{"formula": "ZnCs2Cl4", "sg": "P2_1/m", "xc": "PET-OMat-S (machine-learned potential)", "θ_D from the mean sound velocity [K]": 104.7}
{"formula": "In3Ga2As5", "sg": "Imm2", "xc": "PET-OMAD-S+D3(BJ) (machine-learned potential)", "θ_D from the mean sound velocity [K]": 252.9}
{"formula": "BeZr", "sg": "C2/m", "xc": "PET-OMAD-S (machine-learned potential)", "θ_D from the mean sound velocity [K]": 399.3}
{"formula": "Li2ScBiS4", "sg": "C2/m", "xc": "DFT (PBE)", "θ_D from the mean sound velocity [K]": 301.9, "hole effective mass (harmonic mean over directions) [m0]": 0.701}
{"formula": "SbTaO4", "sg": "Pc", "xc": "MACE-MPA-0 (machine-learned potential)", "θ_D from the mean sound velocity [K]": 342.0}
{"formula": "LiNa3H4", "sg": "Pm-3m", "xc": "PET-MAD-S 1.6+D3(BJ) (machine-learned potential)", "θ_D from the mean sound velocity [K]": 616.1}
{"formula": "CuAuTi2", "sg": "P4mm", "xc": "DFT (PBEsol)", "θ_D from the mean sound velocity [K]": 360.4}
{"formula": "Cd4SeS3", "sg": "P-43m", "xc": "PBE+D3", "θ_D from the mean sound velocity [K]": 198.2}
{"formula": "WHfO4", "sg": "Cmmm", "xc": "DFT (PBEsol)", "θ_D from the mean sound velocity [K]": 417.2}
{"formula": "YSiGeTaO8", "sg": "I-4", "xc": "SevenNet-0 (machine-learned potential)", "θ_D from the mean sound velocity [K]": 454.8}
{"formula": "CdBaO2", "sg": "P4/mmm", "xc": "DFT (PBE)", "θ_D from the mean sound velocity [K]": 307.6}
{"formula": "Hf2SrBaO6", "sg": "Amm2", "xc": "r2SCAN+D3(BJ)", "remark": "doubtful", "θ_D from the mean sound velocity [K]": 496.8}
{"formula": "ZrHf2Lu", "sg": "P-6m2", "xc": "DFT (PBEsol)", "θ_D from the mean sound velocity [K]": 251.1}
{"formula": "Ca6AsNSb2", "sg": "Fm-3m", "xc": "MACE-MPA-0 (machine-learned potential)", "θ_D from the mean sound velocity [K]": 303.1}
{"formula": "AlIn2PAs2", "sg": "Cm", "xc": "PET-MAD-S 1.6+D3(BJ) (machine-learned potential)", "θ_D from the mean sound velocity [K]": 290.3}
{"formula": "GeCO4", "sg": "Cc", "xc": "MACE-MPA-0 (machine-learned potential)", "θ_D from the mean sound velocity [K]": 384.2}